DFT results

InGaP2 (P3m1), (11-20)-oriented surface, 8.0 Å thick film | vdW-DF-cx | E_vac − E_CBM: 3.6 eV
SnGe5 (P21/m), (010) surface, 4.1 Å film, hydrogen-capped | vdW-DF2 | E_vac − E_CBM: 3.7 eV
AgZnInSe3 (Cm), (010)-oriented surface, 8.3 Å thick film | PBEsol | E_vac − E_CBM: 4.4 eV
NaAgIn2Te4 (I-42m), (100)-oriented surface, 12.8 Å thick film | r²SCAN+rVV10 | E_vac − E_CBM: 4.2 eV